Computed values

We ran r2SCAN+rVV10 on the (100) face of Ta2PtSe7 (space group C2/m, No. 12) (Se termination above Se and Se) and found that its surface energy is 0.19 J/m².

When the (01-12) face of Ba3Al3P5 (space group R-3c, No. 167) (Al termination above P and Ba) is calculated with r2SCAN+rVV10, the surface energy is 0.65 J/m².

When the (010) surface of Zr2TaC2 (space group C2/c) (ending in Zr over ZrC2) is calculated with r²SCAN, the surface energy is 2.66 J/m².

When the (100) face of Sr7GeN6 (space group Pbcn, No. 60) (Sr termination above Sr and N) is calculated with r²SCAN, the surface energy is 0.90 J/m².

We ran r²SCAN on the (110) face of ZnP2 (space group Pna2_1, No. 33) (Zn termination above ZnP2) and found that its surface energy is 0.81 J/m².

We ran r²SCAN on the (001) face of Lu2Si2O7 (space group P4_32_12, No. 96) (a half layer of Lu2Si2O2 termination above O, O, O, O, O, Lu2Si2O2, O, O, O, O, O, Lu2Si2O2, O, O, O, O, O and Lu2Si2O2) and found that its surface energy is 1.29 J/m².

We ran r²SCAN on the (10-10) face of BiRhGeO6 (space group P-31c, No. 163) (a half layer of Bi2O4 termination above RhGe) and found that its surface energy is 0.98 J/m².

We ran r²SCAN on the (11-20) face of SrTiSi3O9 (space group P-6c2, No. 188) (O termination above a half layer of Si2O6, Si and 2 O) and found that its surface energy is 1.48 J/m².

We ran r²SCAN on the (121) face of RhPt4 (space group I4/m, No. 87) (RhPt4 termination above RhPt4) and found that its surface energy is 1.76 J/m².

We ran r²SCAN on the (10-10) face of Zr3AlC2 MAX phase (a half layer of ZrAl termination above ZrC) and found that its surface energy is 2.38 J/m².

We ran r2SCAN+rVV10 on the (110) face of K4Ge(P2S6)2 (space group C2/c, No. 15) (S termination above K and 2 S) and found that its surface energy is 0.18 J/m².

We ran r²SCAN on the (210) face of TaRhP (space group Pnma, No. 62) (P termination above Ta) and found that its surface energy is 1.59 J/m².